4H-SiC (space group P63mc), interstitial Fe, net spin 0 μB at charge +2 and 1 μB at charge +1, in a metastable form at charge +1
functional: DFT-HSE06
remark: a lower electronic state was found; such barriers missed their lab check, and real ones can be far lower
Marcus barrier height for electron trapping at the defect with charge +2: 1.39 eV
classical barrier to hole trapping by the defect in charge state +1, from configuration-coordinate curves: 0.36 eV
Marcus hole-capture barrier, q = +1: 0.38 eV

the product complex of the gas-phase ligand exchange SiH2Cl2 + AlI3 → SiH2ClI + AlClI2, singlet
functional: PBE0-D3(BJ)//ωB97X-D3(BJ)
remark: not checked against measurements
ΔH(298 K) relative to separated reactants: -39.5 kJ/mol

diamond cubic Si (space group Fd-3m), Sn on Si's site next to interstitial Si, charge +2, C2v symmetry, atom: the defect's Si, with 9 Si and 1 Sn as neighbours
functional: DFT-r2SCAN
largest wavenumber from the one-atom partial Hessian (rest of the lattice frozen): 252 cm-1
second-highest vibrational wavenumber from the single-atom partial Hessian (all other atoms frozen): 233 cm-1
single-atom vibrational frequency in the softest direction with all other atoms frozen: 232 cm-1
Einstein wavenumber ν̃_E in the stiffest direction with the remaining atoms held fixed (supercell of 64 sites, one k-point): 255 cm-1

interstitial O near the interface of amorphous SiO2 on amorphous InGaZnO4, 3.2 Å into the amorphous InGaZnO4 from interface 2, bonded to 2 In + 1 O at charge +1, bonded to 3 In + 1 Zn at charge -2, Fermi level at the VBM of amorphous InGaZnO4, against O2 molecules
functional: DFT-HSE06
remark: one site in one model; not checked against measurements
formation energy, charge state -1: 3.68 eV
formation energy, charge state -2: 5.27 eV

elementary step CHCHCHCH(CH)O* + * → CHCHCHCH(C)O* + H* on Mo(111)
functional: harmonic transition-state theory on optB88-vdW//rev-vdW-DF2
remark: the same calculation in rev-vdW-DF2 missed its lab check on barriers
log10(kf/s⁻¹) at 200 °C: 11.2
log10(kf/s⁻¹) at 300 °C: 11.5
log10(kf/s⁻¹) at 400 °C: 11.8
300 °C reverse rate constant per site at unit coverages, log10(k/s⁻¹): 4.8

Ge(111), with one Cl on each top Ge atom, etch step (*Ge)3GeCl + Cl2(g) → (*Ge)2GeCl2 + *GeCl (Cl2 breaking the Ge-Ge back bond), 1.25 nm² cell
functional: HSE06-D3(BJ)//r2SCAN+rVV10
remark: not checked against measurements
adsorption energy of the reactant in the initial state, negative when bound: -0.18 eV

the reaction iPr-amd* + HCOOH* → HiPr-amd* + HCOO* on Cu(111), HiPr-amd: N,N'-diisopropylacetamidine, iPr-amd: N,N'-diisopropylacetamidinate
functional: optB88-vdW//rev-vdW-DF2
remark: the same calculation in rev-vdW-DF2 missed its lab check
activation energy Ea (reference: reactants adsorbed separately): 0.07 eV

the gas-phase abstraction ReF6 + H → ReF5 + HF
functional: transition-state theory with Eckart tunneling on r2SCAN-D4//ωB97X-D3(BJ)
remark: not checked against measurements; strong spin-orbit coupling is left out
log₁₀[k∞(100 °C)/(cm³ molec⁻¹ s⁻¹)]: -10.3
log₁₀[k∞(200 °C)/(cm³ molec⁻¹ s⁻¹)]: -10.2
log₁₀[k∞(300 °C)/(cm³ molec⁻¹ s⁻¹)]: -10.1
log₁₀[k∞(400 °C)/(cm³ molec⁻¹ s⁻¹)]: -10.1

adsorbed Ta(NH₂) on ε-TaN(101̄1) (N termination)
functional: optB88-vdW//rev-vdW-DF2
remark: the same calculation in rev-vdW-DF2 missed its lab check
energy of formation from Ta(s), NH₃(g) and H₂(g): -0.64 eV

amorphous indium gallium zinc oxide with an atomic ratio of In:Ga:Zn = 3:1:1, O atom (neighbours Zn at 1.99 Å (which has 4 O), In at 2.12 Å (6 O), In at 2.16 Å (5 O), In at 2.34 Å (5 O); 2.47 Å from the defect) at interstitial H (charge -1; as H on metal; nearest metals In at 1.9 Å, In at 2.1 Å, In at 2.9 Å, In at 3.2 Å and In at 3.7 Å)
functional: DFT-r2SCAN
remark: not checked against measurements; a learned potential made the glass; usually not the lowest form at this charge; includes a lasting rearrangement of the glass; without the cell's charged background, about 0.2 eV higher per unit of positive charge; with the core hole its sign may differ
O 1s XPS binding energy shift (initial-state approximation) referenced to the mean of all O sites in the defect-free film: -0.33 eV
defect-induced initial-state shift in the O 1s binding energy of the same atom: -0.36 eV

F/SiO₂(101) (α-cristobalite, F coverage 4.9 nm⁻²), recoil ejection of SiF from the surface, kick along the outward normal to the group SiF as a whole, which has 3 Si-O bonds to the surface and whose Si lies 1.45 Å below the highest atom, 1.63 nm² cell at 0 K
functional: r2SCAN molecular dynamics
remark: not checked against measurements
estimated residual outward kinetic energy of SiF after escape, for a recoil energy of 24.24 eV: 1.24 eV
estimated residual outward kinetic energy of SiF after escape, for a recoil energy of 25.63 eV: 4.16 eV
estimated residual outward kinetic energy of SiF after escape, for a recoil energy of 28.65 eV: 8.21 eV

bilayer of GaSe-type Ga2SSe (Se-Ga-Ga-S from the bottom) on H-MoTe2 in AbA AbbA stacking, sites lettered from the bottom, anions in capitals, strained to a common lattice
functional: rev-vdW-DF2
remark: not checked against measurements
electrostatic potential jump from the vacuum below to the vacuum above: -250.6 mV